Computed values

r2SCAN+rVV10 gives Al2 Au1 Cu1 Te4 (No. 82) an average phonon frequency of the Cu atoms of 122 cm^-1, an average phonon frequency of the Au atoms of 56 cm^-1, an average phonon frequency of the Al atoms of 279 cm^-1 and an average phonon frequency of the Te atoms of 117 cm^-1. DFT (r2SCAN) predicts that Ca5 Ga3 (No. 140) has a root-mean-square displacement of Ca along one axis at 0 K of 0.059 angstrom and a root-mean-square displacement of Ga along one axis at 0 K of 0.051 angstrom.